When technetium on the gallium site in indium gallium zinc oxide in P2/m, no. 10 (ordered cation sublattice, most stable configuration taken separately for each charge state) is calculated with DFT (r2SCAN) (remark: not checked against measurements), the relaxation volume (charge +1, Fermi level at the valence band top) is 7.7 Å³ and the relaxation volume (charge +1, Fermi level at the conduction band bottom) is 10.9 Å³.

When the reaction MoH2Cp2* → MoH2(cyclo[CCHCHCHCH])(Cp)* + H* on Mo(110) precovered with 11.4 O per nm² (periodic surface cell of 1.75 square nanometres) is calculated with harmonic transition-state theory on RPBE//rev-vdW-DF2 (remark: the layer has a lower arrangement that the search missed; the barrier may be far too high, as the path may not begin at the reactant's lowest pose; the layer rearranges into a higher form than its reference, and a lower one may exist; may be too fast, as any rise to the separated fragments isn't counted), the log10 of the reaction probability per collision from the gas (300 °C, if the layer doesn't block it) is -18.7.

When a 3-atom Cu cluster on W(110) (lowest flat-lying form) is calculated with r2SCAN+rVV10, the shortest Cu-Cu distance within the cluster is 2.52 Å, the shortest distance to a surface W atom is 2.49 Å, the net Bader charge on the cluster is -0.71 e, the net Hirshfeld spin moment on the cluster is 0.0 μB and the adhesion energy against the free cluster frozen in this shape (positive if bound) is 9.15 eV.

When PdLi in P6̄m2, No. 187 (crystal structure from r2SCAN) is calculated with r2SCAN + spin-orbit coupling, the mean Fermi velocity is 9.46 ×10⁵ m/s.

When gaseous Me2SO2 (name: dimethyl sulfone) is calculated with PBE0-D3(BJ)//ωB97X-D3(BJ) (remark: not checked against measurements; the ion is at best metastable; a dipole-bound anion wouldn't show in this basis), the adiabatic electron affinity (the anion is in loosely held pieces) is -0.50 eV.

We ran a collision-limit estimate on PBE0-D3(BJ) with Lindemann falloff on the gas-phase reaction Ni(dmap)2 → Ni(dmap) + dmap (dmap: 1-dimethylamino-2-propoxide) (remark: not checked against measurements; a ground state's spin is unsure) and found that its log10 of an upper bound on the rate constant in s⁻¹ (300 °C, in 100 Pa of N2) is -14.9.

When the reaction PH3(g) → PH2* + H* (dissociative adsorption) at the two atoms of one dimer (bare Si and bare Si) on clean Si(001) 2×1 (2.36 nm² simulation cell) is calculated with RPBE//r2SCAN+rVV10 (remark: not checked against measurements), the adsorption energy before reaction (negative if bound) is -0.71 eV and the reaction energy (from the separated reactants to the product) is -1.74 eV.

When 2D NbOCl₂ (monolayer, NbOI₂ prototype) (ε_biaxial = +1%, nonpolar geometry using the polar state's lattice vectors) is calculated with DFT-PBEsol (remark: not checked against measurements), the energy relative to the polar form is 81.91 meV per 8-atom cell.

We ran optB88-vdW//r2SCAN+rVV10 on the reaction [CH3O]* + Ru(EtCp)2 → EtCp* + [CH3O]Ru(EtCp)* (Ru(EtCp)2 = bis(ethylcyclopentadienyl)ruthenium) at a full inhibitor layer of trimethoxy(phenyl)silane (bound by SiPh(OMe)3 → SiC8H11O2* + CH3O*; 1.1 per nm²), less one molecule per cell, on bare TiN(100) (1.78 nm² cell) (remark: not checked against measurements; the separated products may be too high) and found that its reaction energy (from the separated reactants to the separated products) is 2.21 eV.

We ran DFT (r2SCAN) on Ti substituting for Co at the coincidence interface of Si-terminated CoSi2(111) with Ta-terminated WC-type TaN(0001) (Co-site substitutional solute 1.1 Å off the interface plane, 1 solute per 0.86 nm², 7:12 surface-cell ratio, 10.9° in-plane rotation, TaN under -2.2% and -2.2% strain) (remark: not checked against measurements; an idealized interface, with no sites tried inside the TaN; the solute relaxes over 1 Å off that site) and found that its segregation energy from a substitutional site in bulk CoSi2 (negative if bound) is -0.60 eV.

When Th segregated at the Σ7 (321)[1̄11] symmetric tilt grain boundary in fcc Ir (solute coverage of one atom per 0.83 nm²) is calculated with DFT (r2SCAN) (remark: this method missed its lab check), the segregation energy from a substitutional site in bulk Ir (negative if bound) (most stable site) is -2.26 eV.

When an O vacancy in amorphous In-Ga-Zn oxide (In:Ga:Zn = 1:1:4) (mean over samples) is calculated with HSE06 + transition-state theory with r2SCAN prefactors (remark: a learned potential made the glass; not checked against measurements), the log10 of the defect's diffusivity in cm²/s (at 100 °C, Fermi level at the conduction band minimum, with trapping at charge 0) is -21.8, the log10 of the defect's diffusivity in cm²/s (at 200 °C, Fermi level at the conduction band minimum, with trapping at charge 0) is -17.4, the log10 of the defect's diffusivity in cm²/s (at 300 °C, Fermi level at the conduction band minimum, with trapping at charge 0) is -14.6 and the log10 of the defect's diffusivity in cm²/s (at 400 °C, Fermi level at the conduction band minimum, with trapping at charge 0) is -12.6.

We ran ωB97M-V//ωB97X-D3(BJ) on the electron-induced fragmentation of a free Te(SiH₃) molecule into a singly charged tellurium cation, neutral SiH₃ and 2 outgoing electrons (remark: not checked against measurements) and found that its thermochemical threshold energy at 0 K is 11.68 eV.

We ran PBEsol + Boltzmann transport with a constant mean free path on lanthanum platinum borocarbide in I4/mmm, No. 139 (crystal structure from r2SCAN) (remark: not checked against measurements) and found that its transverse orbital magnetoresistance Δρ/ρ (averaged over three axes, with field times mean free path at 100 T nm) is 1.7 %, its transverse orbital magnetoresistance Δρ/ρ (averaged over three axes, with field times mean free path at 1000 T nm) is 34 %, its longitudinal orbital magnetoresistance Δρ/ρ (averaged over three axes, with field times mean free path at 100 T nm) is 0.74 % and its longitudinal orbital magnetoresistance Δρ/ρ (averaged over three axes, with field times mean free path at 1000 T nm) is 19 %.

When In₃Ir in Pnma, No. 62 (DFT-r2SCAN optimised structure, c0 < a0 < b0) is calculated with r2SCAN + spin-orbit coupling, the mean Fermi velocity is 5.29 ×10⁵ m/s.

When an O atom (bonded to 1 Ga and 3 Zn; 3.34 Å from the defect) at interstitial H (charge -1; as H on metal; nearest metals Zn at 1.7 Å, Zn at 1.9 Å, Ga at 2.4 Å, Ga at 3.2 Å and Zn at 3.3 Å) in amorphous Ga-Zn-O with Ga:Zn = 1:1 is calculated with DFT (r2SCAN) (remark: not checked against measurements; a learned potential made the glass; usually not the lowest form at this charge; without the cell's charged background, about 0.2 eV higher per unit of positive charge; with the core hole its sign may differ), the initial-state O 1s binding-energy shift (relative to its element's mean in the defect-free film) is 0.37 eV and the initial-state O 1s binding-energy shift (relative to the same atom without the defect) is 0.02 eV.

When layered hexagonal (held flat) AlN with Mg on 25% of the cation sites and Ta on 12.5% of the cation sites (stress-free, one quasi-random Al30Mg12Ta6N48 cell) is calculated with r2SCAN+rVV10 (remark: not checked against measurements), the lattice constant a is 3.404 Å and the lattice constant c is 4.224 Å.

We ran RPBE//rev-vdW-DF2 on the reaction CH3NC(CH3)NCH* + O* → CH3NC(CH3)NC* + OH* on Cu(111) and found that its activation barrier from the separately adsorbed reactants is 0.62 eV.

We ran harmonic transition-state theory on r2SCAN+rVV10//rev-vdW-DF2 on the reaction Al(C2H5)2* + Ta(CH3)3Cl2* → Al(C2H5)2Cl* + Ta(CH3)3Cl* on Al-terminated Al3Ta(110) (remark: the same calculation in rev-vdW-DF2 missed its lab check on barriers; an adsorbed state has a lower form, perhaps behind a barrier; a lower minimum lies just before the saddle) and found that its log10 of the forward rate constant in s⁻¹ (200 °C, per site at unit coverages) is 13.0, its log10 of the forward rate constant in s⁻¹ (300 °C, per site at unit coverages) is 13.1 and its log10 of the forward rate constant in s⁻¹ (400 °C, per site at unit coverages) is 13.1.

When AlLu in Pbcm, No. 57 (DFT-r2SCAN optimised structure, c0 < a0 < b0) is calculated with r2SCAN + spin-orbit coupling, the ballistic conductance per area (across the (001) plane) is 0.391 ×10¹⁵ S/m², the ballistic conductance per area (across the (100) plane) is 0.255 ×10¹⁵ S/m², the ballistic conductance per area (across the (010) plane) is 0.262 ×10¹⁵ S/m², the ballistic conductance per area (across the (110) plane) is 0.270 ×10¹⁵ S/m², the ballistic conductance per area (across the (101) plane) is 0.338 ×10¹⁵ S/m² and the ballistic conductance per area (across the (011) plane) is 0.366 ×10¹⁵ S/m².

We ran r2SCAN+rVV10 on P42/nmc-phase ZrO₂ with 3.12% Y and 3.12% Sc cation substitution, compensated by vacancies on 1.56% of the O sites (zero stress, one Zr₃₀YScO₆₃ special quasirandom structure (SQS)) and found that its effective coordination number of O is 3.4 and its mean bond length of O is 2.161 Å.

We ran r2SCAN+rVV10 on Pt adatom on free-standing graphene with a divacancy having 4 edge C atoms substituted by O (at the top of the penetration barrier) (remark: the spin state depends on the k-mesh) and found that its Hirshfeld moment of Pt is 0.41 μB and its net spin moment is 1 μB.

When the reactant complex of the gas-phase abstraction Ru(EtCp)(dmpd) + CH3 → Ru(cyclo[C(CHCH3)CHCHCHCH])(dmpd) + CH4 (doublet; dmpd: 2,4-dimethylpentadienyl) is calculated with ωB97M-V//ωB97X-D3(BJ) (remark: not checked against measurements), the enthalpy at 298 K relative to the separated reactants is -2.5 kJ/mol.

When a Zn atom (bonded to 4 O; 3.96 Å from the defect) at interstitial H (charge -1; as H on metal; nearest metals Zn at 1.7 Å, Ga at 1.7 Å, Zn at 2.8 Å, Zn at 2.9 Å and Ga at 3.1 Å) in amorphous In-Ga-Zn oxide (In:Ga:Zn = 5:1:3) is calculated with LAK on r2SCAN geometries (remark: such values missed their lab check; a learned potential made the glass; usually not the lowest form at this charge; includes a lasting rearrangement of the glass; the sign means little, as η is near 1), the quadrupole coupling C_Q of ⁶⁷Zn is -16.3 MHz.

We ran r2SCAN-D4//ωB97X-D3(BJ) on the gas-phase ion-pair formation e⁻ + SiF(OMe)3 → Si(OMe)3⁺ + F⁻ + e⁻ (remark: not checked against measurements) and found that its thermochemical threshold energy at 0 K is 9.80 eV.

We ran hybrid DFT (HSE06) on substitutional Li on the Si site (Li_Si) in β-silicon nitride (remark: the host's gap may be too narrow) and found that its transition level above valence band (0/-1) is 0.83 eV, its transition level below conduction band (0/-1) is 4.94 eV, its transition level above valence band (-1/-2) is 1.47 eV, its transition level below conduction band (-1/-2) is 4.29 eV, its transition level above valence band (-2/-3) is 2.24 eV and its transition level below conduction band (-2/-3) is 3.53 eV.

When RP Sr₄Ti₃O₁₀ ((001) film at +3% biaxial strain, space group Aea2) is calculated with r2SCAN+rVV10 (remark: not checked against measurements; the Ruddlesden-Popper cell can't hold tilts that may lower it), the mean bond length of Sr is 2.709 Å, the shortest bond of Sr is 2.451 Å, the effective coordination number of Sr is 9.6, the largest displacement of Sr from its ideal site is 0.15 Å, the mean bond length of Ti is 1.946 Å and the shortest bond of Ti is 1.871 Å.

When the band of the N-H stretch of weakly hydrogen-bonded NH bonded to three Al (6 modes per cell) on AlN(101̄0) surface with each top-layer Al capped by one OH and each top-layer N by one H (slab model with a cell area of 0.9 nm²) is calculated with r2SCAN+rVV10, the mean length of the stretching bonds is 1.028 Å, the Cartesian force constant between the bond's two atoms (along the bond) is 36.8 eV/Å² and the hydrogen-bond length from H to O is 2.23 Å.

We ran ωB97X-D3(BJ) on the gas-phase protolysis NiCp2 + CH3OH → Ni(CH3O)Cp + CpH and found that its reaction entropy at 298 K and 1 bar is 45.0 J/(mol K) and its zero-point contribution to the reaction enthalpy is -1.7 kJ/mol.

We ran r2SCAN with a full core hole on an O atom (neighbours Zn at 1.83 Å (which has 3 O), Ga at 1.85 Å (4 O), Zn at 1.95 Å (5 O); 3.48 Å from the defect) at an O vacancy (charge +2; the missing O was bonded to 1 Ga and 2 Zn; nearest metals Zn at 2.4 Å, Zn at 2.5 Å, Ga at 3.0 Å, Zn at 3.6 Å and Zn at 3.6 Å) in amorphous In-Ga-Zn oxide (In:Ga:Zn = 1:1:2) (remark: such values missed their lab check; a learned potential made the glass) and found that its shift of the onset of the O K-edge absorption (relative to the same atom without the defect) is -0.41 eV and its shift of the centroid of the O K-edge absorption (relative to the same atom without the defect) is 0.19 eV.

When the reaction C5H13O2Si* + H2O → C5H14O3Si + H* at a full inhibitor layer of trimethoxy(propyl)silane (bound by Si(nPr)(OMe)3 + H* → SiC5H13O2* + CH4O; 1.6 per nm²) on a-Ta₂O₅ (4.7 OH/nm²) (1.27 nm² periodic slab model) is calculated with HSE06-D3(BJ)//r2SCAN+rVV10 (remark: r2SCAN+rVV10 missed its lab check on layers' densities and losses; one patch of a glass that a learned potential made; other bonds change too; the slab has a lower form), the activation barrier (from the adsorbed state) is 2.66 eV, the transition-state energy (relative to the separated reactants) is 2.14 eV, the reaction energy (from the separated reactants to the adsorbed products) is -0.08 eV, the reaction energy (from the separated reactants to the separated products) is 1.69 eV and the desorption energy of the gaseous product is 1.77 eV.

When the gas-phase dissociation tmeda⁺ → (CH3)2NCH2CH2 + NMe2⁺ (parent molecule: tetramethylethylenediamine) is calculated with ωB97M-V//ωB97X-D3(BJ) (remark: not checked against measurements; a ground state's spin is unsure; the ion is taken intact, though it has a lower isomer), the dissociation energy at 0 K is 4.90 eV.